Q: What does r2SCAN+U give for DyCoO$_{3}$ (Pnma, #62)?
A: The energy spacing of the two uppermost valence bands is 0.00 eV.

Task: estimate the r2SCAN+rVV10 result for In$_{2}$GeIBrCl$_{2}$ (I4mm, #107).
Answer: energy spacing of the two uppermost valence bands 1.68 eV

Q: What does r2SCAN+rVV10 give for Cs$_{3}$Cd$_{2}$Br$_{2}$Cl$_{5}$ (I4/mmm, #139)?
A: The energy spacing of the two uppermost valence bands is 0.09 eV.

Task: estimate the r2SCAN result for ThV$_{2}$O$_{6}$(SeO$_{3}$) (Pbcm, #57).
Answer: energy spacing of the two uppermost valence bands 0.00 eV

Q: What does r2SCAN give for BaPbSi2O6 (Cmcm)?
A: The energy spacing of the two uppermost valence bands is 0.00 eV.

Q: What does r2SCAN+rVV10 give for C$_{26}$H$_{32}$N$_{2}$O$_{8}$ (P$\bar{1}$, #2)?
A: The energy spacing of the two uppermost valence bands is 0.00 eV.

Task: estimate the r2SCAN+rVV10 result for C$_{10}$H$_{26}$Cl$_{2}$MgN$_{6}$O$_{8}$ (P$\bar{1}$, #2).
Answer: energy spacing of the two uppermost valence bands 0.19 eV

Q: What does r2SCAN+rVV10 give for RbAgZrSe$_{3}$ (P2$_{1}$/m, #11)?
A: The energy spacing of the two uppermost valence bands is 0.30 eV.

Q: What does r2SCAN+rVV10 give for Cs$_{2}$Hg$_{3}$Ge$_{2}$S$_{8}$ (P$\bar{1}$, #2)?
A: The energy spacing of the two uppermost valence bands is 0.03 eV.

Task: estimate the r2SCAN result for AuRhS$_{2}$ (R$\bar{3}$m, #166).
Answer: energy spacing of the two uppermost valence bands 0.00 eV

Q: What does r2SCAN+rVV10 give for MgHgBr$_{4}$ (R$\bar{3}$m, #166)?
A: The energy spacing of the two uppermost valence bands is 0.00 eV.

Q: What does r2SCAN+rVV10 give for CuAt (I4/m, #87)?
A: The energy spacing of the two uppermost valence bands is 0.06 eV.

Q: What does r2SCAN give for RbPdIO$_{6}$ (P312, #149)?
A: The energy spacing of the two uppermost valence bands is 0.23 eV.

Q: What does r2SCAN+rVV10 give for C$_{16}$H$_{15}$NO (P1, #1)?
A: The energy spacing of the two uppermost valence bands is 0.05 eV.

Q: What does r2SCAN+rVV10 give for KAs4O6Br (P6/mmm)?
A: The energy spacing of the two uppermost valence bands is 0.51 eV.

Task: estimate the r2SCAN+rVV10 result for C16H13N3O2 (P-1).
Answer: energy spacing of the two uppermost valence bands 0.01 eV

Task: estimate the r2SCAN result for Ir$_{2}$Se$_{3}$ (R$\bar{3}$c, #167).
Answer: energy spacing of the two uppermost valence bands 0.15 eV

Q: What does r2SCAN+rVV10 give for C$_{11}$H$_{14}$N$_{4}$O$_{5}$ (P$\bar{1}$, #2)?
A: The energy spacing of the two uppermost valence bands is 0.03 eV.

Task: estimate the r2SCAN+rVV10 result for C$_{3}$H$_{11}$N$_{11}$O$_{3}$ (P$\bar{1}$, #2).
Answer: energy spacing of the two uppermost valence bands 0.03 eV

Task: estimate the r2SCAN+rVV10 result for C4H14N2O6S2Zn (C2/c).
Answer: energy spacing of the two uppermost valence bands 0.00 eV

Task: estimate the r2SCAN+rVV10 result for Ba2ZnSbN (P21/m).
Answer: energy spacing of the two uppermost valence bands 0.50 eV

Task: estimate the r2SCAN+rVV10 result for Hg$_{2}$CdSeS$_{2}$ (Cmc2$_{1}$, #36).
Answer: energy spacing of the two uppermost valence bands 0.01 eV

Task: estimate the r2SCAN+rVV10 result for Ba$_{2}$CeBe$_{2}$As$_{4}$ (C2/m, #12).
Answer: energy spacing of the two uppermost valence bands 0.28 eV

Task: estimate the r2SCAN+rVV10 result for La$_{2}$AgInSe$_{5}$ (Cmc2$_{1}$, #36).
Answer: energy spacing of the two uppermost valence bands 0.01 eV

Q: What does r2SCAN+rVV10 give for Rb$_{2}$SiBrCl$_{5}$ (I4mm, #107)?
A: The energy spacing of the two uppermost valence bands is 0.00 eV.

Q: What does r2SCAN give for CoSi$_{3}$P$_{3}$ (P2$_{1}$, #4)?
A: The energy spacing of the two uppermost valence bands is 0.00 eV.

Task: estimate the r2SCAN+rVV10 result for RbSrMgBr$_{5}$ (C2/c, #15).
Answer: energy spacing of the two uppermost valence bands 0.00 eV

Task: estimate the r2SCAN result for potassium hexafluorobismuthate(V) (Ia3̄).
Answer: energy spacing of the two uppermost valence bands 0.00 eV

Q: What does r2SCAN+rVV10 give for TlAgCa2Cl6 (R3)?
A: The energy spacing of the two uppermost valence bands is 0.00 eV.

Task: estimate the r2SCAN+rVV10 result for Cd(NH$_{3}$)$_{2}$I$_{2}$ (C2/m, #12).
Answer: energy spacing of the two uppermost valence bands 0.00 eV

Task: estimate the r2SCAN+rVV10 result for Sr5Ga2P6 (Pbam).
Answer: energy spacing of the two uppermost valence bands 0.00 eV

Q: What does r2SCAN give for TlY(SO4)2 (P-3m1)?
A: The energy spacing of the two uppermost valence bands is 0.00 eV.